First-principles data

| compound | functional | ρλ figure of merit [10⁻¹⁶ Ω m²] | ρλ along the best axis [10⁻¹⁶ Ω m²] | ρλ figure of merit along the least favorable axis [10⁻¹⁶ Ω m²] | degree of current spin polarization (negative when minority-spin dominated) [%] |
|---|---|---|---|---|---|
| alpha-Ta₅Si₃ | r²SCAN | 17.7 | 16.9 | 18.1 | 0.00 |